compound, space group, case, theory, remark, formation energy [eV]
MgMoO4, Cmcm, "neutral Mg vacancy, 36-atom cell, from the pure elements", r2SCAN, -, 10.46
PtNiSb4, P2/m, "neutral Pt(Sb) center (next to 2 Ni, 1 Pt and 1 Sb), 24-atom cell, chemical potentials of the pure elements", r2SCAN, -, 1.17
LaFeAl11, P-1, "neutral H(i) center, 26-atom cell, chemical potentials of the pure elements", PBEsol, -, 0.08
Mg6GaO8, Fm-3m, "neutral Mg vacancy, 30-atom cell, from the pure elements", r2SCAN, -, 9.69
Ag2Al3, R-3m, "neutral Ag vacancy, 35-atom cell, Al-rich", PBEsol, -, 0.65
CdHg3Se2Te2, R3m, "neutral Va(Cd) center, 32-atom cell, chemical potentials of the pure elements", HSE06, doubtful: it includes the strain energy of another functional's geometry, 3.23
Ba2ZnGa4Ge3, P-4m2, "neutral Va(Ba) center, 30-atom cell, chemical potentials of the pure elements", PBEsol, doubtful, 3.05
RuAuZn2, P4/mmm, "neutral Zn(Au) center, 32-atom cell, chemical potentials of the pure elements", r2SCAN, -, -0.02
Ti2Nb4CN5, P1, "neutral Va(Nb) center (site 1 of 4), 36-atom cell, chemical potentials of the pure elements", r2SCAN, -, 1.24
Zr2Rh3Si, R-3m, "neutral N(i) center, 24-atom cell, chemical potentials of the pure elements", OFR2, doubtful: it includes the strain energy of another functional's geometry, -0.36
ScAl5N6, P31m, "neutral Al vacancy (site 1 of 2), 36-atom cell, from the pure elements", PBEsol, -, 9.40
Hf3N, P6322, "neutral Ne(i) center, supercell size: 24 atoms, chemical potential limit: Hf-rich", PBEsol, -, 4.86
NaC2O2, P21/c, "neutral Na vacancy, 40-atom cell, from the pure elements", SCAN+rVV10, doubtful: it includes the strain energy of another functional's geometry, 4.11
Au3Sb2, P21/c, "neutral Va(Sb) center, supercell size: 30 atoms, chemical potential limit: Sb-rich", PET-MAD-S 1.6 (machine-learned potential), -, 1.45
ScInGaN3, C2/m, "neutral N vacancy (next to 3 Ga, 1 In and 2 Sc), 24-atom cell, from the pure elements", PBEsol, -, 2.37
La2Pd6Zn, P-3m1, "neutral Va(Pd) center, 27-atom cell, chemical potentials of the pure elements", SOGGA11, doubtful: it includes the strain energy of another functional's geometry, 1.26
Rb2As3, Fmmm, "neutral Va(Rb) center (8-fold site), supercell size: 30 atoms, chemical potential limit: Rb-rich", MACE-MPA-0 (machine-learned potential), -, 1.38
Sc6Pd5In, C2/m, "neutral Va(Pd) center (site 3 of 3), 24-atom cell, chemical potentials of the pure elements", PET-OMAD-S (machine-learned potential), -, 2.23
MoReS4, -, "neutral Va(Mo) center (site 1 of 2) in a sheet, 36-atom cell, chemical potentials of the pure elements", r²SCAN+SOC, doubtful: it includes the strain energy of another functional's geometry, 4.83
Mo2GaB, P63/mmc, "neutral Mo vacancy, 32-atom cell, from the pure elements", mBEEF, doubtful: it includes the strain energy of another functional's geometry, 2.63
In4Al3P7, R3m, "neutral Va(Al) center (site 2 of 3), 42-atom cell, chemical potentials of the pure elements", r²SCAN+D4, doubtful: a label or description may not fit the structure that was computed, 4.75
Ca4Ag3Ge, R-3m, "neutral Va(Ag) center (next to 6 Ag and 8 Ca), 32-atom cell, chemical potentials of the pure elements", mBEEF, doubtful: it includes the strain energy of another functional's geometry, 0.80
MgSnSb, P1, "neutral Mg-on-Sn antisite (site 2 of 2), 24-atom cell, from the pure elements", HSE06, doubtful: it includes the strain energy of another functional's geometry, 0.47
Na3LiI4, Cmmm, "neutral Li vacancy, 32-atom cell, from the pure elements", HSE06, doubtful: it includes the strain energy of another functional's geometry, 4.02